Simulation summary

| Formula | Space group | System | Method | Remark | Result |
|---|---|---|---|---|---|
| In-doped tetragonal (P42/nmc) ZrO2 with In on 6.25% of cation sites and compensating vacancies on 1.56% of O sites | - | on a (111) polar-phase template at -2% epitaxial strain, in its own energetically favored orientation, one Zr30In2O63 quasirandom configuration | LDA | the same calculation in r2SCAN+rVV10 missed its lab check; linear only in small fields | average low-frequency dielectric constant at constant strain 38.7; static permittivity normal to the film at fixed strain, with its fourfold axis at about 55° to the film's normal 49.4; ε_min^S (static, smallest principal value) 21.1; middle principal static relative permittivity at fixed strain 35.4; largest principal static εr at constant strain 59.8 |
| cleavage of free GeHI2⁺ into GeI2 and H with the charge retained on the H fragment | - | - | ωB97M-V//ωB97X-D3(BJ) | not checked against measurements | D(0 K) 7.30 eV |
| melt-quenched amorphous InGaZnO4 (quench rate 270 K/ps) | - | O atom (bonded to 3 Ga; 3.04 Å from the defect) at an O vacancy holding two H (charge 0; as two H on metals; the missing O was bonded to 3 Zn; nearest metals Zn at 1.6 Å, Zn at 2.1 Å, Zn at 2.3 Å, Zn at 3.1 Å and In at 3.7 Å) | r2SCAN | not checked against measurements; a learned potential made the glass; with the core hole its sign may differ | O 1s XPS binding energy shift (initial-state approximation) referenced to the mean of all O sites in the defect-free film 0.25 eV; defect-induced initial-state shift in the O 1s binding energy of the same atom -0.28 eV |
| Cl solute at the CSL-matched Cu(111)‖Ti(0001) interface | - | 1 solute per 0.66 nm², 4:3 surface unit cell match, twist angle 30°, Ti strain -0.6% and -0.6% | PBEsol | the same calculation in r2SCAN missed its lab check; an idealized interface, with no sites tried inside the Ti; a lower, rearranged form isn't counted; the conductor would break within itself first | Rice-Wang embrittlement energy per solute atom, signed negative for embrittlers and positive for cohesion enhancers, solute ending up on the Ti fracture surface -3.93 eV |
| beta-gallia | - | Na_Ga defect, lowest-energy structure taken separately for each charge | HSE06 | not checked against measurements | algebraically smallest eigenvalue of Pij, the elastic dipole tensor, in the 0 charge state (positive if the crystal expands) 3.6 eV; P2 (q = 0), elastic dipole tensor eigenvalue with P1 ≤ P2 ≤ P3 (positive for expansion) 12.9 eV; highest principal component of the elastic dipole tensor, P_max (charge state 0, positive for expansion of the host) 15.9 eV |
| amorphous In-Ga-O with In:Ga = 1:1 | - | O atom (neighbours Ga at 1.83 Å (which has 4 O), In at 2.05 Å (5 O), In at 2.19 Å (6 O); 2.9 Å from the defect) at an O vacancy (charge 0; the missing O was bonded to 3 In; nearest metals In at 1.7 Å, In at 1.9 Å, In at 2.6 Å, Ga at 3.4 Å and Ga at 3.5 Å), spectral broadening 1 eV, measured ZnO peak used as the energy calibration standard | r2SCAN with a full core hole | such values missed their lab check; a learned potential made the glass | O K-edge absorption onset at a cross section of 0.25 Mb 531.32 eV; center of gravity of the O K-edge absorption from 528 to 548 eV 538.70 eV; energy of the 1st of 3 peaks in the oxygen K-edge X-ray absorption spectrum 533.8 eV; O K-edge NEXAFS peak energy (2nd peak out of 3) 538.2 eV; energy of the 3rd of 3 absorption maxima at the oxygen K edge 544.8 eV |
| gas-phase dissociative ionization e⁻ + CoCp(PH3) → Co(PH3) + Cp⁺ + 2 e⁻ | - | - | PBE0-D3(BJ)//ωB97X-D3(BJ) | not checked against measurements; a ground state's spin is unsure | thermodynamic threshold energy at 0 K 12.03 eV |
| magnesium silver antimonide | F-43m, cubic | structure optimized with r2SCAN | PBEsol + Boltzmann transport with a constant relaxation time | the same calculation in r2SCAN missed its lab check on Hall coefficients for a constant mean free path; without dispersion, so weakly bound layers or chains may lie too far apart; the mean Hall coefficient's sign depends on the scattering that is assumed | ordinary Hall coefficient for ωcτ ≪ 1 at 295 K (RH < 0 for electrons) -0.549 ×10⁻¹⁰ m³/C |
| the gas-phase ligand exchange Ga(CH3)3 + AlH3 → GaH(CH3)2 + AlH2(CH3) | - | - | ωB97X-D3(BJ) | - | Ga-H distance (new bond, first product) 1.58 Å; MBO(Ga–H) for the new bond in the first product 0.94; net atomic charge of Ga in the first product by Hirshfeld partitioning 0.47 e; interatomic distance R(Al-C) of the newly created bond in the second product 1.95 Å; Mayer bond order of the second product's new aluminum–carbon bond 1.07; Hirshfeld charge on Al in the second product 0.52 e |
| ruthenium monoaluminide | Pm-3m, cubic | Cu_Al defect | optB86b-vdW on r2SCAN geometries | not checked against measurements | solution energy of Cu relative to bulk Cu and bulk Al 2.24 eV |
| 4H-carborundum | - | Cl_C-V_Si associate, 4H polytype, charge 0, spin 1/2, on the hexagonal site of C and the quasi-cubic site of Si, about C1 symmetry, nucleus: C with 4 Si at 1.88 to 1.90 Å, 2.91 Å from the atom with the most spin | HSE06 | - | ¹³C isotropic hyperfine parameter a_iso 15.6 MHz; ¹³C anisotropic hyperfine parameter b (A∥ = a + 2b) 6.11 MHz; Voronoi spin population of the atom 0.052 electrons; net s-electron spin within the atom's projector augmented-wave sphere 0.003 electrons; atomic p spin population ρp (PAW sphere) 0.032 electrons |
| gaseous SiCl3(NSi2H6) | - | name: trichloro(disilylamino)silane | binary-encounter-Bethe (BEB) theory on Hartree-Fock orbitals with an ωB97M-V threshold | not checked against measurements | peak value of the total electron ionisation cross-section Q_ion 20.5 Å²; position of the maximum in the electron ionisation cross-section 70 eV |